1. monoclinic ZrO2 (P21/c), H interstitial defect, charge +1, atom: Zr with 7 O at 2.04 to 2.25 Å, 2.7 Å from the defect: r2SCAN meta-GGA Bader charge of Zr (ground state) 2.67 e, change in the Bader charge of Zr (from the perfect crystal) 0.01 e